Simulation summary

- TiAgCuSn (space group F-43m), on the lattice of TiRhCuSn: LDA calculated band gap 0.00 eV
- CdHgZn2Te4 (space group R3m): HSE06 calculated band gap 1.07 eV
- In8PAs5Sb2 (space group R3m): HSE12+SOC calculated band gap 0.00 eV
- EuGe2-type BaSi₂: rMS-RPBEl calculated band gap 0.00 eV [measured: BaSi2 (phase not stated): band gap = 1.3 eV (approximate value)]
- Sc3Pt2Sn3 (space group P-62m): AM05 calculated band gap 0.00 eV
- rhombohedral Ag₈SF₆ (space group R3̄): HSE06 calculated band gap 1.12 eV
- Rb2K2BeP2 (space group R-3m): SCAN calculated band gap 1.29 eV
- tetragonal NaAlO₂ (space group I4̄2d): HISS calculated band gap 6.94 eV
- trigonal Ba₂SH₂ (space group P3̄m1), at 6 GPa: HSE06 calculated band gap 3.00 eV
- MgMoN2 (space group P63/mmc), at 3 GPa: HSE06 calculated band gap 1.30 eV
- SiO2 (space group P21), at 16 GPa: HSE06 calculated band gap 7.92 eV [measured: SiO2 (quartz, P3121) at ambient pressure: band gap = 9.0 eV (approximate)]
- tetragonal HfCl₄ (space group I4₁/amd): PBE0+SOC calculated band gap 4.94 eV
- rhombohedral In₃Al₂N₂As₃ (space group R3m), at the lattice parameters of In₃Al₂N₂P₃: HSE12s calculated band gap 0.00 eV
- tetragonal Zn₂PS₄ (space group I4̄2m), at the lattice parameters of Cu₂PS₄: PBEsol calculated band gap 0.00 eV
- orthorhombic BeZnTe₂ (space group Pmn2₁), -2.4% [001] uniaxial strain: HSE06 calculated band gap 2.53 eV
- orthorhombic Y₂ScRh₃Ni₃In₃ (space group Imm2), (010) plane strained biaxially by -0.5%: optB88-vdW calculated band gap 0.00 eV
- orthorhombic MoCu₄Al (space group Cmmm): HISS+SOC calculated band gap 0.00 eV
- YScCu (space group I4mm): r²SCAN calculated band gap 0.00 eV
- InAl4As4Sb (space group I-4m2), on the lattice of GaAl4As4Sb: HISS calculated band gap 2.03 eV
- TaTi2Ru (space group P4/mmm), on the lattice of ZrTi2Ru: r²SCAN calculated band gap 0.00 eV
- tetragonal ZnSiN₂ (space group I4̄2d), +3% biaxial strain in (110), no Poisson relaxation: r2SCAN0 calculated band gap 5.30 eV
- tetragonal BeSiP₂ (space group I4̄2d): MS1 calculated band gap 1.74 eV
- MgCdZnO3 (space group P3m1), at 15 GPa: PBEsol0 calculated band gap 2.71 eV
- orthorhombic Ti₃Ag₂NiGaAl₂ (space group Amm2): HSE06 calculated band gap 0.00 eV
- MgC2 (space group P42/mnm): evGW0@r2SCAN calculated band gap 4.74 eV
- triclinic WSeCl₄ (space group P1̄): HSE06+D3(BJ) calculated band gap 2.28 eV
- trigonal In₃Ga₂AlAs₆ (space group P3m1): HSE12s calculated band gap 0.81 eV
- tetragonal TaNiCu₂ (space group P4/mmm), at the lattice parameters of TaNiAl₂: HISS calculated band gap 0.00 eV
- tetragonal Cd₂STe (space group P4̄m2), under uniaxial strain of +3.6% in the [100] direction, other dimensions fixed: B3LYP calculated band gap 1.41 eV
- Cd2Be2S3Se (space group Amm2), at 2.5 GPa: TASK calculated band gap 3.05 eV
- MgPb4Se3S2 (space group Immm): r²SCAN calculated band gap 0.65 eV
- rhombohedral Ca₂HgZnSe₄ (space group R3m): DD-r2SCANH calculated band gap 1.88 eV